Simulation summary

We ran PBEsol on Cl$_{2}$CuK [I$\bar{4}$2d] and found that its lowest optical phonon at the zone centre (negative if imaginary) is 50.37 cm⁻¹, its mean electronic relative permittivity is 3.475 and its long-wavelength refractive index (mean over directions) is 1.864. When BTi$_{2}$ [R$\bar{3}$m] is calculated with HSE06, the density of states within about 0.2 eV of the Fermi level is 0.580 states/eV per atom and the mean Fermi velocity is 3.538 10⁵ m/s. When La2AuNi2 [Immm] is calculated with r²SCAN+rVV10, the density of states within about 0.2 eV of the Fermi level is 0.788 states/eV per atom. When PdRuSc$_{2}$ [P4/mmm] (on the lattice of Sc2RuNi) is calculated with PBEsol, the resistivity at 300 K is 5.2 μΩ cm. When VPtS3Se [P3m1] is calculated with LDA, the energy of formation is -0.73 eV per atom. We ran PET-OMat-S (machine-learned potential) on BaMg$_{4}$Sr [Imm2] and found that its lowest optical phonon at the zone centre (negative if imaginary) is 60.60 cm⁻¹. We ran SG4 on Ir$_{2}$TaZr [Pm] and found that its density of states within about 0.2 eV of the Fermi level is 0.618 states/eV per atom and its mean Fermi velocity is 3.843 10⁵ m/s. We ran LDA on HgMn$_{3}$S$_{2}$Te$_{2}$ [Cm] and found that its net moment is 0.00 μB per atom. When ClLa$_{2}$N [R$\bar{3}$m] is calculated with r²SCAN, the energy of formation is -1.86 eV per atom. When AgNi$_{4}$ [R$\bar{3}$m] is calculated with HISS (remark: doubtful), the volume is 13.0 Å³ per atom. When LaO$_{6}$PbSrTa [Cm] is calculated with OFR2, the volume is 15.1 Å³ per atom. We ran HISS+SOC on Ba$_{2}$NPSr [P4/mmm] and found that its calculated band gap is 0.75 eV.